gaseous Mo(CO)3(NH3)⁻, doublet, anion of: amminetricarbonylmolybdenum by ωB97X-D3(BJ) => largest C-Mo-N angle 172 degrees